Task: estimate the PBEsol result for the (100) surface of CsNaTe (P4/nmm) (10.5 Å film).
Answer: surface energy 0.28 J/m²

Task: estimate the r2SCAN+D3(BJ)-ATM result for a (11-20) slab of MgLaSc2Pd4 (R-3m) (9.1 Å thick layer) (remark: doubtful: it includes the strain energy of another functional's geometry).
Answer: surface energy 1.39 J/m²